{"compound": "RhRuCaP2", "space_group": "I-4m2", "system": "keeping the SrRuRhP2 lattice", "method": "HSE03", "DOS within ~0.2 eV of EF [states/eV per atom]": 0.274}
{"compound": "ordered K1.5Li1.5P", "space_group": "R-3m", "method": "DFT-r2SCAN", "remark": "without LO-TO splitting", "ω_max(Γ) [cm-1]": 562}